Computed values

Within transition-state theory on rev-vdW-DF2//r²SCAN+rVV10, the reaction MoO2(acac)2 → C10H13MoO6* + H* (by C-H scission; MoO2(acac)2 = bis(acetylacetonato)dioxomolybdenum) at a full inhibitor layer of bis(dimethylamino)dimethylsilane (bound by SiMe2(NMe2)2 → SiC6H17N2* + ½ H2; 2.0 per nm²) on bare Mo(110) (1.54 nm² cell, gas at 10 Pa) (remark: not checked against measurements; a product has no bond to the surface, and might desorb; the inhibitors move aside, over an unknown barrier; with estimated vibrations) is found to have a log10 of the reverse rate constant in s⁻¹ (250 °C) of 4.7.
Within transition-state theory on rev-vdW-DF2//r²SCAN+rVV10, the reaction [CH3O]* + Ru(dmbd)(CO)3 → [CH3O]Ru(dmbd)(CO)2* + CO (Ru(dmbd)(CO)3 = tricarbonyl(2,3-dimethylbutadiene)ruthenium) at a full inhibitor layer of trimethoxy(propyl)silane (bound by Si(nPr)(OMe)3 → SiC5H13O2* + CH3O*; 1.7 per nm²) on TiN(100) (clean surface) (1.78 nm² cell, gas at 10 Pa) (remark: not checked against measurements; with estimated vibrations) is found to have a log10 of the reverse rate constant in s⁻¹ (250 °C) of 4.7 and a log10 of the reaction probability per collision (250 °C) of -27.6.
The reaction [C4H9O3P]H* + MoCl5 → [C4H9O3P]MoCl4* + HCl at a full inhibitor layer of butylphosphonic acid (bound by BuPO3H2 + OH* → PC4H10O3* + H2O; 3.4 per nm²) on amorphous SiO2 with 4.1 OH per nm² (1.45 nm² cell, gas at 10 Pa) was studied in transition-state theory on HSE06-D3(BJ)//r²SCAN+rVV10 (remark: not checked against measurements; a chelated product may be lower; an unconfirmed saddle; one patch of a glass that a learned potential made; the slab has a lower form; with estimated vibrations), where its log10 of the reverse rate constant in s⁻¹ (400 °C) equals 7.1.
Within transition-state theory on r²SCAN+rVV10, the reaction Si(nBu)(OH)3 → C4H11O3Si* + H* (by O-H scission; Si(nBu)(OH)3 = butyltrihydroxysilane) on clean (110) surface of tungsten (1.13 nm² cell, gas at 10 Pa) (remark: this method missed its lab check on sticking probabilities; with estimated vibrations) is found to have a log10 of the reverse rate constant in s⁻¹ (250 °C) of -5.2 and a log10 of the reaction probability per collision (250 °C) of 0.0.
Within transition-state theory on rev-vdW-DF2//r²SCAN+rVV10, the reaction MoCl5 → MoCl4* + Cl* on OH-terminated disordered RuO2 layer on Ru(0001) at 3.8 OH/nm², modelling native ruthenium oxide (1.57 nm² cell, gas at 10 Pa) (remark: this method missed its lab check on sticking probabilities; a lower path may exist; its electronic state is in doubt; one patch of a glass that a learned potential made; other bonds change too) is found to have a log10 of the reverse rate constant in s⁻¹ (250 °C) of 8.6.
The reaction [C6H5S]* + HfCl4 → Cl* + [C6H5S]HfCl3 at a full inhibitor layer of benzenethiol (bound by PhSH + OH* → C6H5S* + H2O; 4.2 per nm²) on non-crystalline HfO2 with 6.7 surface OH groups per square nanometer (1.19 nm² cell, gas at 10 Pa) was studied in transition-state theory on rev-vdW-DF2//r²SCAN+rVV10 (remark: not checked against measurements; in the adsorbed product the ligand only bridges to the surface; one patch of a glass that a learned potential made; other bonds change too; with estimated vibrations), where its log10 of the reverse rate constant in s⁻¹ (250 °C) equals 4.2.
The reaction N-H* + PCl3 → N-PCl2* + HCl on NH2/OH/NH-terminated amorphous Si2N2O (1.7, 3.4 and 3.4 groups/nm², respectively) (1.18 nm² cell, gas at 10 Pa) was studied in transition-state theory on r²SCAN+rVV10 (remark: this method missed its lab check on sticking probabilities; its edge-sharing tetrahedra may be unusually reactive; one patch of a glass that a learned potential made; the adsorbed by-product has given its proton to another atom; the saddle covers only part of the step; the slab has a lower form), where its log10 of the reverse rate constant in s⁻¹ (250 °C) equals -0.4.
The reaction N-H* + TiBr4 → N-TiBr3* + HBr on a-Si3N4 with an areal density of 4.3 per nm² for NH2 and 4.3 per nm² for NH (1.16 nm² cell, gas at 10 Pa) was studied in transition-state theory on rev-vdW-DF2//r²SCAN+rVV10 (remark: this method missed its lab check on sticking probabilities; its edge-sharing tetrahedra may be unusually reactive; one patch of a glass that a learned potential made; the adsorbed by-product has given its proton to another atom; the saddle may be that of another motion; the slab has a lower form), where its log10 of the reverse rate constant in s⁻¹ (250 °C) equals 8.8.
Within transition-state theory on optB88-vdW//r²SCAN+rVV10, the reaction MoCl5 → MoCl4* + Cl* at a full inhibitor layer of acetylacetone (enol) (bound by Hacac → C5H7O2* + H*; 2.6 per nm²) on pristine C54-TiSi2(001) (1.57 nm² cell, gas at 10 Pa) (remark: not checked against measurements; an unconfirmed saddle; each molecule is taken to wait as the bound ion; its electronic state is in doubt; other bonds change too; the inhibitors move aside, over an unknown barrier; the slab has a lower form; with estimated vibrations) is found to have a log10 of the reverse rate constant in s⁻¹ (400 °C) of 12.1.
Within transition-state theory on r²SCAN+rVV10, the reaction Ru(tmm)(CO)3 → Ru(tmm)(CO)2* + CO* (Ru(tmm)(CO)3 = tricarbonyl(trimethylenemethane)ruthenium) at a full inhibitor layer of hexafluoroacetylacetone (enol) (bound by Hhfac → C5HO2F6* + ½ H2; 2.7 per nm²) on clean (111) surface of copper (1.48 nm² cell, gas at 10 Pa) (remark: not checked against measurements; a higher saddle may lie on the way; a product has no bond to the surface, and might desorb; from a constrained structure, not a true saddle; the inhibitors move aside, over an unknown barrier; with estimated vibrations) is found to have a log10 of the reverse rate constant in s⁻¹ (250 °C) of 6.2.
The reaction RuO4 → RuO3* + O* at a full inhibitor layer of ethanethiol (bound by EtSH → C2H5S* + ½ H2; 6.3 per nm²), less one molecule per cell, on clean (0001) surface of ruthenium (1.57 nm² cell, gas at 10 Pa) was studied in transition-state theory on rev-vdW-DF2//r²SCAN+rVV10 (remark: not checked against measurements; an unconfirmed saddle; the inhibitors move aside, over an unknown barrier; with estimated vibrations), where its log10 of the reverse rate constant in s⁻¹ (250 °C) equals 2.6 and its log10 of the reaction probability per collision (250 °C) equals 0.0.
The reaction MoO2Cl2 → MoO2Cl* + Cl* on bare tetragonal W2N(001), of the β-Mo2N type (1.46 nm² cell, gas at 10 Pa) was studied in transition-state theory on optB88-vdW//r²SCAN+rVV10 (remark: r2SCAN+rVV10 missed its lab check on sticking probabilities; a lower path may exist; its electronic state is in doubt; the product is barely a minimum; the slab has a lower form), where its log10 of the reverse rate constant in s⁻¹ (250 °C) equals 12.1.